First-principles data

| Crystal | Space group | Case | Method | Volume [Å³ per atom] |
|---|---|---|---|---|
| RhSeSO8 | Cm | at 4 GPa | rev-vdW-DF2 | 11.9 |
| TiPdCuIn | F-43m | - | r2SCAN meta-GGA | 15.8 |
| Ni2CuIn5 | Imm2 | - | HSE03 | 20.1 |
| PdCu4Mg3Zn | Fmm2 | - | PET-MAD-S 1.6 (machine-learned potential) | 14.3 |
| α-krypton difluoride | - | at 4 GPa | SevenNet-l3i5+D3(BJ) (machine-learned potential) | 16.8 |
| NaClF6 | R-3 | - | PBEsol+D3 | 12.4 |
| ScHf2As | Cmcm | - | MACE-MPA-0 (machine-learned potential) | 20.5 |
| Ta2Mo5 | I4/mmm | - | DFT (PBEsol) | 15.9 |
| LaRu2Si | Cmcm | at 4 GPa | optPBE-vdW | 18.9 |
| Mg3Pd4Ga2 | P-3m1 | +1.2% biaxial strain in the (0001) plane | HSE12 | 15.8 |
| BaMoSe3 | P63/mmc | at 1 GPa | MACE-MPA-0 (machine-learned potential) | 24.8 |
| Ga5Al3Se5S3 | P3m1 | at 3 GPa | r²SCAN+D3(BJ) | 21.8 |